First-principles data

We ran RPBE//rev-vdW-DF2 on H$_2$* on Si-terminated tetragonal MoSi$_2$(112) with H* preadsorbed at 9.7 nm⁻² (lateral cell area: 1.24 nm²) (remark: the same calculation in rev-vdW-DF2 missed its lab check on clean surfaces) and found that its adsorption energy ΔE$_{ads}$ (exothermic negative) is 0.03 eV and its change in adsorption energy relative to the clean surface (positive = weaker binding) is 0.01 eV.